DFT results

With PW6B95-D3(BJ)//ωB97X-D3(BJ), we obtain for gas-phase ligand exchange between WO(CH3)3F and Al(CH3)3 to form WO(CH3)4 and Al(CH3)2F (remark: not checked against measurements; a lower saddle may exist) a H(TS) − ΣH(isolated starting reactants) at 298 K for step 2 of 2 on the singlet path of -21.9 kJ/mol. With HISS, we obtain for Al on a lattice site neighboring interstitial C (Al_{Si}–C_{i}) in diamond cubic Si (Fd-3m, no. 227) (total magnetic moment 1 μB for q = 0 and 0 μB for q = -1, metastable configuration at q = 0) (remark: from an extrapolated curve; such barriers missed their lab check, and real ones can be far lower) a classical activation energy for hole capture at charge -1, from the CC diagram of 1.45 eV. Calculations on an unsupported 6-cation-layer Hf0.5Zr0.5O2 (-111) slab cleaved from the monoclinic P21/c phase (Hf and Zr in alternate planes, 2×1 cell, bare, doped with 2 Y for Hf and 1 O vacancy per 88 Å² cell, dopants in the second cation layer) with r2SCAN+rVV10 (remark: not checked against measurements; includes a move of the O vacancy to the surface; the k-mesh can miss a band edge) yield an ionisation energy at the face closer to the dopants of 6.50 eV, an ionisation energy of the far face of 6.83 eV, an electron affinity χ on the dopant side of 2.56 eV, an electron affinity of the far surface of 2.89 eV and a calculated E_gap (counting any surface states) of 3.94 eV. With r²SCAN, we obtain for an O atom (bonded to 2 Ga and 1 Zn; 3.45 Å from the defect) at an O vacancy holding one H (charge +1; as H on metal; the missing O was bonded to 3 Ga; nearest metals Ga at 1.8 Å, Ga at 1.9 Å, Ga at 2.8 Å, Ga at 3.5 Å and Ga at 3.7 Å) in amorphous Ga-Zn-O with Ga:Zn = 2:1 (remark: not checked against measurements; a learned potential made the glass; includes a lasting rearrangement of the glass; without the cell's charged background, about 0.2 eV higher per unit of positive charge; with the core hole its sign may differ) an O 1s XPS binding energy shift (initial-state approximation) referenced to the mean of all O sites in the defect-free film of -0.52 eV and an O 1s BE shift (initial state only, same atom, defective minus pristine) of -0.08 eV. Calculations on a Sc-for-Hf substitution (Sc_{Hf}) in hafnon (HfSiO4) (charge -1, atom: O with 1 Si at 1.61 Å, 1 Sc at 2.13 Å and 1 Hf at 2.21 Å, 2.1 Å from the defect) with r2SCAN ΔSCF (remark: such values missed their lab check) yield an EB(O 1s) − EB(O 1s, perfect crystal) of -0.68 eV, an initial-state component of the oxygen 1s XPS chemical shift, referenced to the defect-free host of -0.68 eV and a final-state contribution to the O 1s core-level shift relative to the perfect crystal of 0.00 eV. With PBEsol on HSE06 geometries, we obtain for O on a lattice site neighboring O on a lattice site (O_{C}–O_{C}) in cubic diamond (C) (charge -1, spin 1/2, about Cs symmetry, nucleus: O with 2 C at 1.38 Å, part of the defect, 2.04 Å from the atom with the most spin) an isotropic part of the ¹⁷O hyperfine tensor of -104 MHz, an anisotropic part b of the ¹⁷O hyperfine interaction (A∥ = a_iso + 2b) of -13.8 MHz, a ¹⁷O quadrupole coupling constant of -12.2 MHz and a site spin magnetisation (Voronoi-cell integration) of 0.084 electrons. With optB88-vdW//rev-vdW-DF2, we obtain for N2H4(a) → NH2NH(a) + H(a) on Ru(0001) precovered with 1.3 1,5-COD/nm² (1.59 nm² cell, cod: 1,5-cyclooctadiene) (remark: the same calculation in rev-vdW-DF2 missed its lab check on clean surfaces' barriers; any barrier to entering the layer is left out) a transition-state energy relative to the gas-phase reactant of -0.38 eV. With HSE06 on r2SCAN geometries, we obtain for an O atom (bonded to 1 In and 3 Zn at 1.95 to 2.20 Å) in amorphous In-Ga-Zn oxide (In:Ga:Zn = 2:1:2) (defect-free, quenched sample 7) (remark: such values missed their lab check; a learned potential made the glass; the sign means little, as η is near 1) an electric quadrupole coupling constant C_Q of the O-17 nucleus of -2.70 MHz. Calculations on a Mo-for-W substitution neighboring interstitial H (Mo_{W}–H_{i}) in 2H-WSe2 (P6_3/mmc, no. 194) (2H polytype, at the measured lattice, charge +1, Cs symmetry, local vibrational mode: the 3rd highest of 3 found about its light atoms) with r²SCAN yield a kinetic energy distribution (KED) fraction for the H atom in the defect of 0.99 and a tilt of the defect H atom's oscillation direction away from the c-axis of 0 degrees. Calculations on an In atom (bonded to 5 O; to 6 O without the defect; 2.02 Å from the defect) at an O vacancy (charge +2; the missing O was bonded to 3 In; nearest metals In at 2.0 Å, In at 2.3 Å, Zn at 3.3 Å, In at 3.3 Å and In at 3.6 Å) in amorphous In-Zn-O with In:Zn = 2:1 with r²SCAN (remark: such values missed their lab check, which had only other elements; a learned potential made the glass; the structure isn't a minimum in HSE06; includes a lasting rearrangement of the glass) yield a ¹¹⁵In NQCC (C_Q) of 337 MHz and a quadrupole asymmetry parameter η of 0.28. Calculations on I adatom on Si-terminated PtSi(011) (axes b < a < c) at an Pt precoverage of 17.7 nm⁻² (simulation cell of 1.58 nm² in the surface plane) with rev-vdW-DF2 (remark: this method missed its lab check on clean surfaces) yield an adsorbate binding energy (negative = attractive) of -2.88 eV and an adsorption energy difference from the bare surface (positive if weaker) of -0.15 eV. With PBEsol on r2SCAN+rVV10 geometries, we obtain for a shorted capacitor of polar (Pca21) Hf0.5Zr0.5O2 (111) between Ru(0001) electrodes (6 cation planes thick, ordered alloy, hcp Ru strained to fit the film, abrupt single-domain model, polarization counted from cubic fluorite, with Sn in place of all the outermost cations at its top interface, polarized toward the top interface) (remark: not checked against measurements) a change in electron barrier height at the top interface relative to the stoichiometric interface of 0.16 eV.